* bare Ru(0001), reaction HfCp(NMe2)3 → C11H22HfN3* + H* (by C-H scission; HfCp(NMe2)3 = (cyclopentadienyl)tris(dimethylamido)hafnium) at a full inhibitor layer of ethanol (bound by EtOH → C2H5O* + ½ H2; 5.7 per nm²), 1.57 nm² cell: rev-vdW-DF2//r2SCAN+rVV10 (remark: not checked against measurements; a product has no bond to the surface, and might desorb; the inhibitors move aside, over an unknown barrier) reaction energy from the separated reactants to the adsorbed products 1.06 eV
* the reaction SiF4* → SiF3* + F* on Mo(321) precovered with 16.2 Si per nm², 1.11 nm² cell: optB88-vdW//rev-vdW-DF2 (remark: the same calculation in rev-vdW-DF2 missed its lab check on clean surfaces' barriers) activation energy from the adsorbed reactant 1.16 eV, apparent activation energy relative to the gas-phase reactant 0.83 eV
* bond cleavage in SiH3SiH2SiH2* to yield SiH2SiH2* and SiH3* on the Si-terminated TiSi(210) slab (bulk cell with b < c < a): harmonic transition-state theory on optB88-vdW//rev-vdW-DF2 (remark: the same calculation in rev-vdW-DF2 missed its lab check on barriers) log10 of the reverse rate coefficient in s⁻¹ per surface site at 300 °C, for unit coverages of the reacting species 6.2
* bare silicon (001) wafer surface, 2×1 reconstructed, reaction Si2H6(g) → Si2H5* + H* (dissociative adsorption; Si2H5 goes to the C atom and H to the Si atom) at the two atoms of one dimer (bare Si and bare C), 2.36 nm² surface cell: transition-state theory on HSE06-D3(BJ)//r2SCAN+rVV10 (remark: r2SCAN+rVV10 missed its lab check on barriers) log10 r (r in s⁻¹ per free site), from the gas phase at 1 Torr and 800 °C 4.5, log10 r (r in s⁻¹ per free site), from the gas phase at 1 Torr and 1000 °C 4.1, log10 of the surface reaction rate constant in s⁻¹, starting from the adsorbed state, at 400 °C 11.8, log10 of the surface reaction rate constant in s⁻¹, starting from the adsorbed state, at 600 °C 11.9, log10 of the surface reaction rate constant in s⁻¹, starting from the adsorbed state, at 800 °C 11.9, log10 of the surface reaction rate constant in s⁻¹, starting from the adsorbed state, at 1000 °C 11.9
* the reaction CHC* → C2* + H* on Rh(211): harmonic transition-state theory on rev-vdW-DF2 (remark: this method missed its lab check on barriers) log10 k_fwd (s⁻¹) at 200 °C 3.4, log10 k_fwd (s⁻¹) at 300 °C 5.1, log10 k_fwd (s⁻¹) at 400 °C 6.4, log10 of the reverse rate coefficient in s⁻¹ per surface site at 300 °C, for unit coverages of the reacting species 7.2
* low-density a-InGaZnO4 (ρ = 5.53 g/cm³), H atom (of a hydroxyl; nearest O at 1.005 and 1.70 Å; its O has Ga at 1.94 Å (which has 4 O), Zn at 2.00 Å (4 O), In at 2.34 Å (5 O)) at an O vacancy holding two H (charge +2; as one H on metal and a hydroxyl; the missing O was bonded to 2 In and 1 Zn; nearest metals In at 2.1 Å, In at 2.1 Å, Zn at 2.6 Å, Zn at 3.6 Å and Zn at 3.6 Å): HSE06 on r2SCAN geometries (remark: such values missed their lab check, which had only other elements; a learned potential made the glass) ²H quadrupole coupling constant C_Q 0.182 MHz, quadrupolar asymmetry parameter η_Q 0.02
* TiO2 (structure type α-PbO2) with Te-for-Ti substitution at a level of 3 Te per 8 f.u., one special quasirandom structure, stress-free, space group P1: r2SCAN+rVV10 (remark: not checked against measurements; the α-PbO2-type cell is partly reconstructed; the α-PbO2-type cell's phonons weren't tested) mean Te–X distance (X = bonded atom) 1.953 Å, effective CN of Te atoms 3.5, mean Ti–X distance (X = bonded atom) 1.915 Å, effective CN of Ti atoms 5
* Si(111) surface with each topmost Si atom bonded to one H atom, etch step (*Si)3SiBr + HBr(g) → (*Si)2SiBr2 + *SiH (HBr breaking the Si-Si back bond), 1.15 nm² surface cell: r2SCAN+rVV10 (remark: other bonds change too) ZPE correction to the activation energy from the adsorbed state -0.01 eV, change in zero-point energy from the separated reactants to the transition state 0.01 eV, ZPE(product) − ZPE(separated reactants) 0.07 eV
* missing scandium atom on the L12 Al3Sc(211) surface terminated by a mixed aluminum–scandium layer, bulk-terminated, minimum-surface-energy termination: PBEsol + transition-state theory with r2SCAN vibrations (remark: the same calculation in r2SCAN missed its lab check on pure metals' adatoms) log₁₀(D_∥ / cm² s⁻¹) of the defect at 300 °C, parallel to [01-1] -17.8, log10 of the surface-layer thickness–diffusivity product for mass transport (δD, cm^3 s^-1), 100 °C, along [01-1], at exact stoichiometry -42.6, log10 of the surface-layer thickness–diffusivity product for mass transport (δD, cm^3 s^-1), 300 °C, along [01-1], at exact stoichiometry -30.4, log10 of the surface-layer thickness–diffusivity product for mass transport (δD, cm^3 s^-1), 400 °C, along [01-1], at exact stoichiometry -27.0
* monoclinic (P21/c) Hf0.5Zr0.5O2 with Ti on 12.5% of the cation sites, stress-free, one quasi-random Hf14Zr14Ti4O64 cell: GGA-PBEsol (remark: not checked against measurements) mean electronic dielectric constant 5.40
* gaseous SiMe2(dmae), name: (2-dimethylaminoethoxo)dimethylsilicon: ωB97M-V//ωB97X-D3(BJ) (remark: not checked against measurements) electron affinity (adiabatic) 1.04 eV
* gas-phase dissociative ionization e⁻ + GeMe2I → GeMeI⁺ + CH3 + 2 e⁻: PBE0-D3(BJ)//ωB97X-D3(BJ) (remark: not checked against measurements) 0 K thermochemical limit for the reaction 10.12 eV